DFT results

r2SCAN+rVV10 run on hexagonal Pt2ZrSe4 in P63/mmc finished: D_calc = 7.78 g/cm3, ΔE vs. competing phases = 168 meV atom⁻¹, cohesive energy E_c = 4.88 eV/atom, N(E_F) = 0.49 per eV per atom
r2SCAN+rVV10 run on InSn2Sb in Pmmn finished: D_calc = 5.61 g/cm3, ΔE vs. competing phases = 45 meV atom⁻¹, cohesive energy E_c = 3.12 eV/atom, N(E_F) = 0.01 per eV per atom
r2SCAN+U run on tetragonal Ni2ZrO4 in P41 finished: D_calc = 5.59 g/cm3, ΔE vs. competing phases = 158 meV atom⁻¹
r2SCAN+rVV10 run on triclinic HgReO3 in P-1 finished: D_calc = 10.51 g/cm3, ΔE vs. competing phases = 168 meV atom⁻¹, cohesive energy E_c = 4.71 eV/atom, N(E_F) = 0.20 per eV per atom
DFT (r2SCAN) run on orthorhombic Mn2RhIr in Cmmm finished: D_calc = 12.39 g/cm3, ΔE vs. competing phases = 1 meV atom⁻¹, cohesive energy E_c = 5.20 eV/atom, N(E_F) = 0.69 per eV per atom
DFT (r2SCAN) run on monoclinic Ga(CO3)F in P21/c finished: D_calc = 3.44 g/cm3, ΔE vs. competing phases = 2 meV atom⁻¹, cohesive energy E_c = 5.21 eV/atom
DFT (r2SCAN) run on orthorhombic Ca5Ge2S in Cmcm finished: D_calc = 2.90 g/cm3, ΔE vs. competing phases = 122 meV atom⁻¹, cohesive energy E_c = 3.68 eV/atom, N(E_F) = 0.04 per eV per atom
DFT (r2SCAN) run on tetragonal spinel Cu2GeO4 finished: D_calc = 5.79 g/cm3, cohesive energy E_c = 4.47 eV/atom
DFT (r2SCAN) run on Sr6GeRu3SbO18 in P1 finished: D_calc = 5.85 g/cm3, cohesive energy E_c = 5.19 eV/atom
DFT (r2SCAN) run on trigonal Bi2O3 in P32 finished: D_calc = 7.49 g/cm3, ΔE vs. competing phases = 85 meV atom⁻¹, cohesive energy E_c = 3.82 eV/atom; vs observed: Bi2O3 (P21/c): cohesive energy = 3.61 eV per atom (heats of formation); Bi2O3 (α (bismite), P21/c): density = 9.371 g/cm³ (298 K, X-ray density)
DFT (r2SCAN) run on LaCoGe in I41md finished: D_calc = 6.85 g/cm3, ΔE vs. competing phases = 109 meV atom⁻¹, cohesive energy E_c = 4.70 eV/atom, N(E_F) = 0.61 per eV per atom
DFT (r2SCAN) run on tetragonal SiSe2 in I-42d finished: D_calc = 3.89 g/cm3, ΔE vs. competing phases = 17 meV atom⁻¹, cohesive energy E_c = 3.75 eV/atom; vs observed: SiSe2 (Ibam): density = 3.65 g/cm³; SiSe2 (phase not stated): cohesive energy = 3.61 eV per atom (heats of formation)